Crystal	Method	Remark	Result
SiCl2CH2CHCH2 adsorbed on RhSi(011) (MnP type, b < a < c setting) with Si termination	rev-vdW-DF2	some starts fell apart, so it may be short-lived	adsorbate C–Si bond length 1.90 Å; d_max(Si-Cl) within the adsorbate 2.29 Å
SiF2(CH3)2 adsorbed on Ru(0001)	rev-vdW-DF2	-	adsorbate C–Si bond length 1.85 Å; d_max(Si-F) within the adsorbate 1.64 Å